Computed values

Au$_{2}$MgZn (No. 123) was studied in LAK, where its electronic density of states near the Fermi level (within about 0.2 eV) equals 0.233 states/eV per atom. ZrNb$_{2}$C$_{2}$ (No. 166) (at the lattice parameters of TaNb$_{2}$C$_{2}$) was studied in HSE06 hybrid DFT, where its electronic density of states near the Fermi level (within about 0.2 eV) equals 0.185 states/eV per atom. Be$_{6}$S$_{5}$O (No. 157) (biaxially strained by +1.6% in the (0001) plane) was studied in DFT (PBEsol), where its theoretical VBM–CBM gap equals 3.4 eV. Ca$_{3}$SeC$_{3}$ (No. 65) was studied in HSE06 hybrid DFT, where its E$_{form}$ equals -0.6 eV/atom. Mg$_{2}$CdZnO$_{4}$ (No. 121) (biaxially strained by +2.4% in the (001) plane, cell otherwise fixed) was studied in rev-vdW-DF2, where its energy relative to the unstrained structure equals 10.72 meV atom⁻¹ and its mean biaxial stress (tension positive) equals 5.454 GPa. Within HSE06 hybrid DFT, Cs$_{3}$TeO$_{4}$F (No. 215) (biaxially strained by +1.5% in the (111) plane) is found to have a theoretical direct band gap of 5.036 eV. AgAl$_{3}$As$_{2}$Te$_{2}$ (No. 115) was studied in DFT (PBEsol) (remark: without LO-TO splitting), where its ω$_{max}$(Γ) equals 368 cm-1. Within DFT (PBEsol), InGa$_{2}$Al$_{2}$Sb$_{5}$ (No. 119) is found to have a volume of 30 Å³ per atom. AlIn2Se2P2 (C2/m) was studied in r2SCAN meta-GGA, where its volume equals 22 Å³ per atom. Within r2SCAN+D3(BJ), Li$_{2}$SiS$_{3}$ (No. 36) (at 6 gigapascals) is found to have a theoretical direct band gap of 3.735 eV. Within DFT-LDA, PdGa$_{2}$ (No. 225) is found to have a min. optical phonon freq. at Γ (imag. as negative) of 168.2 cm-1. InY$_{2}$AlN$_{4}$ (No. 82) was studied in revTPSS, where its theoretical VBM–CBM gap equals 1.7 eV. ScPdIn$_{2}$ (No. 123) was studied in DFT (PBEsol), where its electron-phonon resistivity at 300 K equals 23 μΩ-cm. Y$_{4}$Zr$_{3}$TaAs$_{4}$ (No. 12) was studied in PET-OMat-S (machine-learned potential), where its E$_{form}$ equals -1.0 eV/atom. Within MS2, ZnGeN$_{2}$ (No. 160) (remark: doubtful: it includes the strain energy of another functional's geometry) is found to have an E$_{form}$ of 0.0 eV/atom. Within r2SCAN+rVV10, SrZnPd$_{2}$Ga (No. 119) is found to have a volume of 20 Å³ per atom.